DFT results

When a neutral As antisite on the Al site (AsAl) in triclinic In5AlAs6 [P-1] (48-atom simulation cell, with respect to the elemental phases) is calculated with HSE06 (remark: doubtful: it includes the strain energy of another functional's geometry), the ΔEf is 0.85 eV.

We ran PET-OMat-S (machine-learned potential) on a neutral Bi monovacancy (VBi) in rhombohedral PbBi2S4 [R-3m] (28-atom simulation cell, with respect to the elemental phases) (remark: doubtful: it includes the strain energy of another functional's geometry) and found that its ΔEf is 3.56 eV.

When a neutral Ni antisite on the Sb site (NiSb) (site 2 of 3) in tetragonal La2NiCdSb4 [P-4m2] (32-atom simulation cell, with respect to the elemental phases) is calculated with PBEsol, the ΔEf is 1.64 eV.

When a neutral Pt monovacancy (VPt) (next to 4 Cu and 8 Pt) in tetragonal Pt6CuIn [P4/mmm] (32-atom simulation cell, with respect to the elemental phases) is calculated with PBEsol, the ΔEf is 1.74 eV.

We ran r2SCAN on a neutral Pt monovacancy (VPt) (site 5 of 5) in trigonal Pt5SSe8Te [P3m1] (45-atom simulation cell, with respect to the elemental phases) (remark: doubtful: it includes the strain energy of another functional's geometry) and found that its ΔEf is 2.54 eV.

We ran PBEsol on a neutral Cu monovacancy (VCu) in tetragonal Ti4CuAl [P4/mmm] (24-atom simulation cell, with respect to the elemental phases) and found that its ΔEf is 1.49 eV.

We ran r2SCAN on a neutral Se antisite on the Pb site (SePb) (site 2 of 2) in orthorhombic MgPb2Sn2Se5 [Imm2] (30-atom simulation cell, with respect to the elemental phases) and found that its ΔEf is 2.07 eV.

We ran PBEsol on a neutral Se monovacancy (VSe) (site 1 of 3) in triclinic Pb4Sn2Se3Te3 [P1] (24-atom simulation cell, with respect to the elemental phases) and found that its ΔEf is 2.23 eV.

When a neutral Ga antisite on the Au site (GaAu) (site 2 of 4) in trigonal Au4Ga3Sn3 [P3m1] (40-atom simulation cell, with respect to the elemental phases) is calculated with LDA (remark: doubtful: it includes the strain energy of another functional's geometry), the ΔEf is 0.35 eV.

We ran SevenNet-0 (machine-learned potential) on a neutral Sn-on-Te antisite (site 4 of 5) in Zr4SnSe5Te5 [P3m1] (45-atom cell, from the pure elements) (remark: doubtful: it includes the strain energy of another functional's geometry) and found that its ΔEf is 1.59 eV.

When a neutral Pt antisite on the Ni site (PtNi) in tetragonal MoPtPdNi [P4mm] (32-atom simulation cell, with respect to the elemental phases) is calculated with HSE06 (remark: doubtful: it includes the strain energy of another functional's geometry), the ΔEf is -0.65 eV.

We ran optB88-vdW on a neutral S monovacancy (VS) (next to 3 Sn) in trigonal Sn2PtS2Se4 [P3m1] (36-atom simulation cell, with respect to the elemental phases) (remark: doubtful: it includes the strain energy of another functional's geometry) and found that its ΔEf is 1.56 eV.

We ran PBEsol on a neutral O interstitial in Pt2AgSn4 [R-3m] (28-atom cell, from the pure elements) and found that its ΔEf is -1.10 eV.

When a neutral In interstitial in MgInBi [F-43m] (24-atom cell, from the pure elements) is calculated with HSE06 (remark: doubtful: it includes the strain energy of another functional's geometry), the ΔEf is 0.94 eV.

When a neutral Al antisite on the Ga site (AlGa) (site 2 of 4) in monoclinic In3Ga4AlN8 [Pm] (32-atom simulation cell, with respect to the elemental phases) is calculated with r2SCAN, the ΔEf is -1.78 eV.

When a neutral Al monovacancy (VAl) (2-fold site) in tetragonal RhAl5 [I4/mcm] (Al-rich limit, 48-atom supercell) is calculated with PBEsol, the ΔEf is 1.68 eV.